Formula & Space group & Method & E$_{coh}$ (AFQMC) [eV atom⁻¹] & Correlation share of E$_{coh}$ [%] \\
\hline
Ti$_2$Sc$_2$O$_7$ & C2/m, monoclinic & AFQMC on cohesion (with the RPA's size correction) & 6.826 & 36 \\
GaSiO$_3$ & P$\bar{3}$1m, trigonal & AFQMC on cohesion (with the RPA's size correction) & 5.69 & 34.3 \\